DFT results

We ran DFT (PBE) on Ga4In4P5As3 (Cm, #8) (uniaxial strain ∥ [010]: +0.8%) and found that its strain energy is 0.427 meV per atom and its uniaxial stress σ (positive in tension) is 0.740 GPa.
When HgZn2MgSe4 (Pmm2, #25) (biaxially strained by -0.5% in the (001) plane) is calculated with DFT (PBE), the strain energy is 0.278 meV per atom and the average in-plane normal stress (+ tensile, − compressive) is -0.282 GPa.